Q: What does r²SCAN give for wurtzite-structure Zn0.67Mg0.33O with 2.08% cation-site occupancy by titanium and 2.08% charge-compensating metal-site vacancies (stress-free, one quasi-random Zn30Mg16TiO48 cell) (remark: not checked against measurements)?
A: The electromechanical coupling coefficient k_t² is 13.0 %.

Task: estimate the HSE06 result for missing O atom with N added, near the boundary of amorphous Al2O3 on amorphous InGa3Zn2O8 (4.9 Å into the amorphous InGa3Zn2O8 from interface 1) (remark: one site in one model; shallow levels aren't counted; includes a wider rearrangement of the stack).
Answer: thermodynamically stable charge state with E_F at the valence band maximum of amorphous InGa3Zn2O8 3 e and thermodynamically stable charge state for E_F at the a-InGa3Zn2O8 CBM -1 e

Task: estimate the B2GP-PLYP-D3(BJ)//ωB97X-D3(BJ) result for the gas-phase dissociative ionization e⁻ + Zn(SiH3)2 → Zn(SiH3) + SiH3⁺ + 2 e⁻ (remark: not checked against measurements).
Answer: thermochemical onset at 0 K 10.80 eV

Q: What does PBE0-D3(BJ) give for the gas-phase reaction RuCpCl(CO)2 → RuCpCl(CO) + CO?
A: The Ru-C bond distance to the departing ligand in the reactant complex is 1.871 Å, the total Wiberg-Mayer bond order to the leaving ligand is 1.02, the relaxed bond stiffness (inverse compliance) of the bond being cleaved is 304 N/m, the q_Bader(leaving ligand) in the reactant is -0.11 e and the bond snapping energy (electronic, unrelaxed fragments) is 225 kJ mol⁻¹.

Task: estimate the rev-vdW-DF2 result for CHCHC on the Ni/Si-terminated NiSi(010) surface (b < a < c setting).
Answer: shortest C-Si distance (adsorbate C, surface Si) 1.87 Å, shortest C-Ni distance (adsorbate C, surface Ni) 2.11 Å, maximum C-C bond length within the adsorbate 1.45 Å and C–H bond length in the adsorbate 1.10 Å

Q: What does scalar-relativistic LDA give for an isolated pair of neutral V and Ta atoms (lowest electronic state found, relative to the separate atoms) (remark: not checked against measurements; lacks spin-orbit coupling, which matters here)?
A: The interatomic potential at 1.6 Å is -1.971 eV, the interatomic potential at 1.8 Å is -4.990 eV and the interatomic potential at 2 Å is -5.324 eV.

Task: estimate the PBEsol result for Mg2Rh in I4/mmm (r2SCAN structure).
Answer: ballistic conductance per unit area across the (001) plane 0.635 ×10¹⁵ S/m², ballistic conductance per unit area across the (100) plane 0.559 ×10¹⁵ S/m², ballistic conductance per unit area across the (110) plane 0.494 ×10¹⁵ S/m², ballistic conductance per unit area across the (101) plane 0.550 ×10¹⁵ S/m² and ballistic conductance per unit area across the (111) plane 0.514 ×10¹⁵ S/m²

Task: estimate the ωB97M-V//ωB97X-D3(BJ) result for the gas-phase ion-pair formation e⁻ + Ni(acac)2 → Ni(acac)⁺ + acac⁻ + e⁻ (acac: acetylacetonato) (remark: not checked against measurements; a ground state's spin is unsure; spin-contaminated).
Answer: thermochemical onset at 0 K 8.27 eV